Simulation summary

crystal & space group & system & method & remark & result \\
\hline
Ag₂Au₃Cu₃In₆Sn₂ & Fmm2 & - & optB88-vdW & doubtful: it includes the strain energy of another functional's geometry & mixing enthalpy with respect to Pmm2 Au₃AgIn₃Sn and Pmm2 Cu₃AgIn₃Sn 13.57 meV atom⁻¹ \\
Al₃NiTi₁₂ & P4/mmm & neutral vacant Ti site (site 4 of 5), 32-atom supercell & HSE06 hybrid DFT & - & density of electronic states g(E) within roughly 0.4 eV on either side of the Fermi level 0.862 states/eV per atom \\
Hf₄N₃Zn & P6₃/mmc & C atom occupying a N lattice site (site 2 of 2), 1-in-18 replacement & N12 & - & density of electronic states g(E) within roughly 0.4 eV on either side of the Fermi level 0.370 states/eV per atom \\
ScSiY & I4/mmm & - & AM05 & - & density of electronic states g(E) within roughly 0.2 eV on either side of the Fermi level 1.286 states/eV per atom \\